Simulation summary

Within MACE-MPA-0 (machine-learned potential), NbZr2TiO8 [C222] is found to have a formation energy of -3.18 eV atom⁻¹.
HfRuNiSi2 [I-4m2] was studied in RPBE (remark: doubtful: it includes the strain energy of another functional's geometry), where its formation energy equals -0.67 eV atom⁻¹.
SmVSb3 [Pbcm] was studied in DFT (PBE), where its formation energy equals -0.54 eV atom⁻¹.
MoNb2CN2 [P3m1] was studied in DFT (PBEsol), where its formation energy equals -0.75 eV atom⁻¹.
SnCP2H5I3 [Amm2] was studied in PET-OMAD-S (machine-learned potential) (remark: doubtful: it relaxed to a cell whose proportions differ from the given one's by over 8%), where its formation energy equals 0.01 eV atom⁻¹.
BiNbTe2 [P-3m1] was studied in PET-OMAD-S (machine-learned potential), where its formation energy equals -0.19 eV atom⁻¹.
InAu3O2 [R-3m] was studied in SevenNet-0 (machine-learned potential) (remark: doubtful: it relaxed to a cell whose proportions differ from the given one's by over 8%), where its formation energy equals -0.18 eV atom⁻¹.
SnZn3O4 [P4/mmm] was studied in DFT (PBE) (remark: doubtful: it includes the strain energy of another functional's geometry), where its formation energy equals -0.97 eV atom⁻¹.
Within PBE+U, Mg3Co3MnO8 [R-3m] is found to have a formation energy of -2.14 eV atom⁻¹.
Within DFT (PBE), Li4CoAuIn2 [R3m] (remark: doubtful: it includes the strain energy of another functional's geometry) is found to have a formation energy of -0.21 eV atom⁻¹.
NaLaTi2O6 [P4/mmm] was studied in DFT (PBEsol), where its formation energy equals -3.15 eV atom⁻¹.
Within PET-OMat-S (machine-learned potential), Ta2Hf3Si [P63/mmc] is found to have a formation energy of 0.05 eV atom⁻¹.
ZrTiGe2 [Pmmn] was studied in RPBE, where its formation energy equals -0.50 eV atom⁻¹.
Within r2SCAN meta-GGA, Al5P3AsSb [R3m] is found to have a formation energy of -0.57 eV atom⁻¹.
SrCaZr2O6 [P4/mmm] was studied in r2SCAN meta-GGA, where its formation energy equals -3.53 eV atom⁻¹.
When GeTe (R3m) is measured, the formation enthalpy is -33.4 kJ/mol (298 K). Within r2SCAN+rVV10, alpha-GeTe [R3m] is found to have a formation energy of -0.04 eV atom⁻¹.
V6Fe4Al2B [Fd-3m] was studied in DFT (PBE), where its formation energy equals -0.17 eV atom⁻¹.
WMo3S8 [P-6m2] was studied in rev-vdW-DF2, where its formation energy equals -1.02 eV atom⁻¹.
Within PBE+D3(BJ), In3B5Sb8 [P3m1] is found to have a formation energy of 0.44 eV atom⁻¹.
Within vdW-DF-C09, Zn3AsSb [Pm-3m] is found to have a formation energy of 0.51 eV atom⁻¹.
Within PET-OMat-S (machine-learned potential), Ti7V [P-6m2] is found to have a formation energy of 0.05 eV atom⁻¹.
NaLaTa2O7 [P4/mmm] was studied in DFT (PBEsol), where its formation energy equals -2.93 eV atom⁻¹.
Within r2SCAN meta-GGA, AlWCP [P3m1] (remark: doubtful: it includes the strain energy of another functional's geometry) is found to have a formation energy of 0.16 eV atom⁻¹.
Within PET-OMat-S (machine-learned potential), InGaAsSb [Pmm2] is found to have a formation energy of -0.17 eV atom⁻¹.
La2YAl3O9 [Cmmm] was studied in optB88-vdW (remark: doubtful: it includes the strain energy of another functional's geometry), where its formation energy equals -3.62 eV atom⁻¹.
Within DFT (PBEsol), Li2NiIn [F-43m] is found to have a formation energy of -0.21 eV atom⁻¹.
Hg2BeSTe2 [Imm2] was studied in RPBE+D3 (remark: doubtful: it includes the strain energy of another functional's geometry), where its formation energy equals -0.12 eV atom⁻¹.
Within MACE-MPA-0 (machine-learned potential), NbReS4 [P-6m2] (remark: doubtful: it includes the strain energy of another functional's geometry) is found to have a formation energy of -0.65 eV atom⁻¹.
Within DFT (PBE), Mo3Sb2 [R-3m] is found to have a formation energy of 0.13 eV atom⁻¹.
CuAu-I ordered InGaAs2 [P-4m2] was studied in DFT (PBEsol), where its formation energy equals -0.23 eV atom⁻¹.
CsInSeTe [Fmmm] was studied in DFT (PBEsol), where its formation energy equals -0.89 eV atom⁻¹.
SnSi3O8 [Fmm2] was studied in r2SCAN meta-GGA, where its formation energy equals -2.60 eV atom⁻¹.